According to DFT (PBEsol), Ga₃Al₃As₂Sb₄ [Cm, monoclinic] has an effective mass of electrons of 0.12 m_e. According to DFT (PBE), MgHgSe2 [R3m] (at 4.5 GPa) has an effective mass of electrons of 0.06 m_e. At the DFT (PBE) level, matlockite-type PbFBr shows an effective mass of electrons of 0.46 m_e. At the DFT (PBE) level, Pb₂TiSnO₆ [I4mm, tetragonal] shows an effective mass of electrons of 0.74 m_e. At the DFT (PBEsol) level, ScAlBi₂ [R3m, rhombohedral] (remark: doubtful: the gap is so narrow that the bands may be inverted) shows an effective mass of electrons of 0.04 m_e. According to DFT (PBE), CsKH6SnO6 [R3] (+3% biaxial strain in the (0001) plane) has an effective mass of electrons of 0.44 m_e. At the r2SCAN meta-GGA level, LiBiO₃ (lithium bismuthate) [R3̄c, rhombohedral] shows an effective mass of electrons of 0.59 m_e. At the SCAN level, Pb₇S₄Se₃ [R3m, rhombohedral] (remark: doubtful) shows an effective mass of electrons of 0.15 m_e. According to DFT (PBEsol), Be₃ZnO₄ [Amm2, orthorhombic] (+2.25% uniaxial strain along [010], other dimensions held) has an effective mass of electrons of 0.45 m_e. At the DFT (PBEsol) level, LaYAlScO₆ [R3, rhombohedral] shows an effective mass of electrons of 0.63 m_e. At the r2SCAN meta-GGA level, Na₂O (sodium oxide) [Pnma, orthorhombic] (+1% uniaxial strain along [100]) shows an effective mass of electrons of 0.35 m_e. According to DFT (PBEsol), YScGa2N4 [R-3m] has an effective mass of electrons of 0.43 m_e. At the rev-vdW-DF2 level, W₃MoTe₈ [P6̄m2, hexagonal] (-3% biaxial strain in the (0001) plane) shows an effective mass of electrons of 0.39 m_e. According to GFN1-xTB (tight binding), GeSi₂ [P3m1, trigonal] (+2% uniaxial strain along [0001]) has an effective mass of electrons of 0.32 m_e. According to DFT (PBEsol), Ruddlesden-Popper Sr₂ZrO₄ [I4/mmm, tetragonal] (at 8 GPa) (remark: doubtful) has an effective mass of electrons of 0.49 m_e. At the r2SCAN meta-GGA level, Zn4SiGe3N8 [P1] (-1.2% uniaxial strain along [010]) shows an effective mass of electrons of 0.24 m_e. At the DFT (PBEsol) level, InGaZnO₄ (IGZO) [R3m, rhombohedral] (+2% uniaxial strain along [11-20], other dimensions held) shows an effective mass of electrons of 0.18 m_e. Measurements on unstrained InGaZnO4 (amorphous) find an electron mass of 0.34 m_e. At the DFT (PBE) level, CaSrSn₂O₆ [Pmm2, orthorhombic] shows an effective mass of electrons of 0.20 m_e. At the DFT (PBE) level, Hf₃ZrO₈ [Amm2, orthorhombic] (+1.6% uniaxial strain along [100], other dimensions held) shows an effective mass of electrons of 0.86 m_e. At the DFT (PBEsol) level, Cs₂PbZnBr₆ [P4/mmm, tetragonal] shows an effective mass of electrons of 0.35 m_e. According to PBEsol+D3(BJ), InGaAlP₃ [Imm2, orthorhombic] (on the lattice of InGaAlAs3) has an effective mass of electrons of 0.07 m_e. At the LAK level, NaIO₂F₂ [Cmcm, orthorhombic] (remark: doubtful) shows an effective mass of electrons of 1.73 m_e. According to PBE+D4, Al2AsSb [P3m1] has an effective mass of electrons of 0.11 m_e. At the r2SCAN meta-GGA level, Y₂SnSiO₇ [Cm, monoclinic] (on the lattice of Y2GeSiO7) shows an effective mass of electrons of 0.52 m_e. According to r2SCAN meta-GGA, AlB₂N₃ [Cmc2₁, orthorhombic] (+1.6% biaxial strain in the (010) plane, other dimensions held) has an effective mass of electrons of 0.87 m_e. According to DFT-LDA, KGaSnO₄ [P6₃, hexagonal] has an effective mass of electrons of 0.34 m_e. At the PBE+D3(BJ) level, Ga4Se3S [P3m1] (-2% biaxial strain in the (0001) plane) shows an effective mass of electrons of 0.43 m_e. According to r2SCAN meta-GGA, AlInN₂ [Cm, monoclinic] (+1.5% biaxial strain in the (001) plane, other dimensions held) has an effective mass of electrons of 0.18 m_e. At the GFN1-xTB (tight binding) level, TiO₂ (titanium dioxide) [P3₂21, trigonal] shows an effective mass of electrons of 2.01 m_e. In the lab, TiO2 (anatase, I41/amd) shows an electron mass of 1 m_e (smallest effective mass, slightly oxygen-deficient). According to revTPSS, LaLuAl₂O₆ [P3̄m1, trigonal] has an effective mass of electrons of 0.38 m_e. At the DFT (PBE) level, Mg₂YVO₆ [Cc, monoclinic] (remark: doubtful) shows an effective mass of electrons of 5.82 m_e. According to r2SCAN+rVV10, ScPb₂SbO₆ [P4/mmm, tetragonal] has an effective mass of electrons of 0.30 m_e.